At the ωB97M-V//ωB97X-D3(BJ) level, the gas-phase dissociation OsS⁺ → Os + S⁺ (remark: not checked against measurements; includes a large, rough spin-orbit shift; a ground state's spin is unsure) shows a ΔE_diss(0 K) of 5.75 eV. At the ωB97M-V//ωB97X-D3(BJ) level, the gas-phase dissociation WF6(NMe3)⁻ (in loosely held pieces) → WF6⁻ + NMe3 (remark: not checked against measurements) shows a ΔE_diss(0 K) of 0.19 eV. According to ωB97M-V//ωB97X-D3(BJ), the gas-phase reaction SiCl₂Br⁻ → SiClBr⁻ + Cl (remark: not checked against measurements) has a ΔE_diss(0 K) of 4.61 eV. According to ωB97M-V//ωB97X-D3(BJ), the gas-phase dissociation Ta(NtBu)(NEtMe)3⁻ → Ta(NtBu)(NEtMe)2⁻ + NEtMe (remark: not checked against measurements; the ion is at best metastable) has a ΔE_diss(0 K) of 3.15 eV. At the ωB97M-V//ωB97X-D3(BJ) level, the gas-phase fragmentation [AlH₃(PH₃)]⁻ (weakly associated fragments) → [AlH₃]⁻ + PH₃ (remark: not checked against measurements) shows a ΔE_diss(0 K) of 0.40 eV. At the ωB97M-V//ωB97X-D3(BJ) level, removal of one neutral bromine atom from InBr₃⁺ in vacuum to leave InBr₂⁺ (remark: not checked against measurements) shows a ΔE_diss(0 K) of 0.71 eV. At the ωB97M-V//ωB97X-D3(BJ) level, the gas-phase dissociation WCl5(OMe2)⁻ → WCl4(OMe2)⁻ + Cl (remark: not checked against measurements; far from the other functionals) shows a ΔE_diss(0 K) of 3.94 eV. According to ωB97M-V//ωB97X-D3(BJ), the gas-phase dissociation BCl2(NEtMe)⁺ → BCl2 + NEtMe⁺ (rearranged) (remark: not checked against measurements) has a ΔE_diss(0 K) of 1.61 eV. At the ωB97M-V//ωB97X-D3(BJ) level, the gas-phase fragmentation reaction [BH(OH)]⁺ → [OH]⁺ + BH (remark: not checked against measurements) shows a ΔE_diss(0 K) of 11.68 eV. According to ωB97M-V//ωB97X-D3(BJ), the gas-phase dissociation AlH(OEt)⁺ → AlH⁺ + OEt (remark: not checked against measurements; a structure keeps a stray imaginary mode) has a ΔE_diss(0 K) of 4.79 eV. According to ωB97M-V//ωB97X-D3(BJ), the neutral loss of Br from rearranged gaseous CClBrI₂⁺ yielding the fragment ion CClI₂⁺ (remark: not checked against measurements) has a ΔE_diss(0 K) of 0.61 eV. According to ωB97M-V//ωB97X-D3(BJ), removal of one neutral oxygen atom from TeO₂F₂⁺ in vacuum to leave TeOF₂⁺ (remark: not checked against measurements; unsure, as CCSD(T) disagrees) has a ΔE_diss(0 K) of 0.61 eV. According to ωB97M-V//ωB97X-D3(BJ), the gas-phase dissociation Ti(NH2)(NMe2)⁺ → Ti(NH2)⁺ + NMe2 (remark: not checked against measurements; unsure, as CCSD(T) disagrees) has a ΔE_diss(0 K) of 3.64 eV. According to ωB97M-V//ωB97X-D3(BJ), the gas-phase dissociation GeMe(OH)⁻ → GeMe⁻ + OH (remark: not checked against measurements) has a ΔE_diss(0 K) of 3.90 eV. According to ωB97M-V//ωB97X-D3(BJ), the gas-phase dissociation NiCp(OH)⁻ → Ni(OH)⁻ + Cp (remark: not checked against measurements; the double hybrid and the other functionals disagree; a ground state's spin is unsure) has a ΔE_diss(0 K) of 3.51 eV. At the ωB97M-V//ωB97X-D3(BJ) level, the gas-phase dissociation HfCl4(NHMe2)⁻ → HfCl3(NHMe2) + Cl⁻ (remark: not checked against measurements) shows a ΔE_diss(0 K) of 2.31 eV. According to ωB97M-V//ωB97X-D3(BJ), the gas-phase dissociation MoCp2H⁻ → MoCpH + Cp⁻ (remark: not checked against measurements; a ground state's spin is unsure) has a ΔE_diss(0 K) of 3.73 eV. According to ωB97M-V//ωB97X-D3(BJ), the gas-phase dissociation BMe3⁺ → BMe2⁺ + CH3 (remark: not checked against measurements) has a ΔE_diss(0 K) of 0.56 eV. At the ωB97M-V//ωB97X-D3(BJ) level, the gas-phase dissociation SnCl3(StBu)⁻ → SnCl2(StBu) + Cl⁻ (remark: not checked against measurements) shows a ΔE_diss(0 K) of 2.07 eV. At the ωB97M-V//ωB97X-D3(BJ) level, the gas-phase dissociation SnMe3(OSiH3)⁺ → SnMe2(OSiH3)⁺ + CH3 (remark: not checked against measurements) shows a ΔE_diss(0 K) of 0.71 eV. At the ωB97M-V//ωB97X-D3(BJ) level, the gas-phase dissociation AsMe2⁻ → AsMe + CH3⁻ (remark: not checked against measurements) shows a ΔE_diss(0 K) of 3.15 eV. At the ωB97M-V//ωB97X-D3(BJ) level, the gas-phase dissociation Nb(NtBu)(NEt2)⁺ (rearranged) → Nb(NtBu)⁺ + NEt2 (remark: not checked against measurements) shows a ΔE_diss(0 K) of 4.24 eV. At the ωB97M-V//ωB97X-D3(BJ) level, removal of one neutral CO fragment from the free Ru(CO)₄(PH₃)⁻ ion to leave Ru(CO)₃(PH₃)⁻ (remark: not checked against measurements; the ion is at best metastable) shows a ΔE_diss(0 K) of 0.29 eV. At the ωB97M-V//ωB97X-D3(BJ) level, the gas-phase dissociation SiMe3(OtBu)⁺ → SiMe3⁺ + OtBu (remark: not checked against measurements) shows a ΔE_diss(0 K) of 2.18 eV. According to ωB97M-V//ωB97X-D3(BJ), the gas-phase dissociation Al(tBu)⁺ → Al⁺ + tBu (remark: not checked against measurements) has a ΔE_diss(0 K) of 1.26 eV. According to ωB97M-V//ωB97X-D3(BJ), I⁻ formation from gas-phase FeI(CO)₂⁻ by neutral loss of Fe(CO)₂ (remark: not checked against measurements; unsure, as CCSD(T) disagrees; spin-contaminated) has a ΔE_diss(0 K) of 2.04 eV. At the ωB97M-V//ωB97X-D3(BJ) level, the gas-phase dissociation WCp(CO)2⁺ → WCp(CO)⁺ + CO (remark: not checked against measurements; a ground state's spin is unsure) shows a ΔE_diss(0 K) of 2.03 eV. According to ωB97M-V//ωB97X-D3(BJ), the gas-phase fragmentation of precursor ion SeO₂(OH)⁺ to product ion SeO₂⁺ and neutral OH (remark: not checked against measurements) has a ΔE_diss(0 K) of 2.18 eV. At the ωB97M-V//ωB97X-D3(BJ) level, the gas-phase dissociation YCl2(OMe)⁺ → YCl2⁺ + OCH3 (remark: not checked against measurements) shows a ΔE_diss(0 K) of 1.86 eV. According to ωB97M-V//ωB97X-D3(BJ), removal of one neutral fluorine atom from MoF₆⁺ in vacuum to leave MoF₅⁺ (remark: not checked against measurements) has a ΔE_diss(0 K) of 0.25 eV. At the ωB97M-V//ωB97X-D3(BJ) level, the separation of Cd(OH)⁺ into Cd⁺ and OH fragments in vacuum (remark: not checked against measurements) shows a ΔE_diss(0 K) of 1.94 eV. At the ωB97M-V//ωB97X-D3(BJ) level, the gas-phase dissociation SiHEt3⁺ → SiHEt2⁺ + C2H5 (remark: not checked against measurements) shows a ΔE_diss(0 K) of 1.21 eV.